With PBE, we obtain for Ag$_2$Ba$_2$CS (#187) (remark: doubtful) an electronic DOS in a window of about ±0.2 eV centered on the Fermi energy of 0.114 states/eV per atom.
With TPSS, we obtain for ordered Hf$_{0.5}$Ti$_{0.5}$WMo (#44) (+2% biaxial strain in the (001) plane, other dimensions held) an electronic DOS in a window of about ±0.2 eV centered on the Fermi energy of 0.498 states/eV per atom.